Computed values

| Formula | Symmetry | System | Theory | Remark | Result |
|---|---|---|---|---|---|
| CaPRu(101) slab | P4/nmm, no. 129 | 10.4 Å film | LDA | - | electronic density of states near the Fermi level (within about 0.2 eV) 0.711 states/eV per atom |
| C2NbTa2W | P3m1, no. 156 | - | HSE06 | doubtful: it includes the strain energy of another functional's geometry | ΔHf -0.58 eV atom⁻¹ |
| Mg3O6W | R-3, no. 148 | - | r2SCAN | - | ΔHf -2.75 eV atom⁻¹ |
| Cu5Mg | P6/mmm, no. 191 | zinc-on-magnesium substitution, 1 in 6 | HSE03 | - | electronic density of states near the Fermi level (within about 0.4 eV) 0.283 states/eV per atom |
| Y2InAlN4 | Pm | - | HSEsol | - | calculated widest DOS gap near the Fermi level EF 1.946 eV; calculated gap between the highest occupied and lowest unoccupied levels 1.946 eV |
| CCuGaLaOs2 | P4mm, no. 99 | - | PBEsol | - | electronic density of states near the Fermi level (within about 0.4 eV) 0.458 states/eV per atom; mixing energy relative to LaOs2Ga2C and LaOs2Cu2C in the P4/mmm structure -73.24 meV per atom |
| BeCd2Mg3S3Te3 | Cm, no. 8 | - | PBEsol | - | absorption edge at α = 10 μm⁻¹ 3.070 eV; reflectivity R(λ = 589 nm) 23.08 %; 589 nm refractive index 2.843; extinction coefficient at 589 nm 0.124; 193 nm refractive index 1.863; extinction coefficient at 193 nm 2.196 |
| Mg2ScZn9 | C2/m, no. 12 | neutral scandium-on-magnesium antisite, 36-atom cell, from the pure elements | HSE06 | doubtful: it includes the strain energy of another functional's geometry | formation energy -1.09 eV |
| rock-salt indium arsenide | - | - | mBEEF | - | electronic density of states near the Fermi level (within about 0.4 eV) 0.547 states/eV per atom |
| CaO3Sr2(10-10) slab | P-3m1, no. 164 | 9.2 Å film | r2SCAN+D4 | - | surface energy 1.80 J m-2 |
| HgTe5Zn4(100) slab | I-4m2, no. 119 | 4.4 Å film | PBEsol | - | electron affinity 3.35 eV |
| Lu2NbO8Ta | P2, no. 3 | titanium-on-lutetium substitution (site 2 of 2), 1 in 4 | r2SCAN | - | cell spin magnetic moment 1 μ_B; max. atomic spin moment ms 0.678 μ_B |
| Se4TiZr | P2/m, no. 10 | nitrogen-on-selenium substitution (next to 2 Ti and 1 Zr), 1 in 16 | r2SCAN+D3(BJ) | - | electronic density of states near the Fermi level (within about 0.4 eV) 0.208 states/eV per atom |
| Au3Mn | - | (0001) film, about 9 Å thick, with Pd for the outermost Au | HSE06 | doubtful | electronic density of states near the Fermi level (within about 0.2 eV) 0.312 states/eV per atom; spin polarization around the Fermi energy -8.66 % |
| InS6Ti3 | R-3, no. 148 | neutral vacant indium site, 40-atom cell, from the pure elements | r2SCAN | - | formation energy 0.45 eV |
| AlMn2O6 | - | (10-10) film, about 8 Å thick (on the ordered crystal's own axes) | HSE06 | - | max. atomic spin moment ms 2.621 μ_B |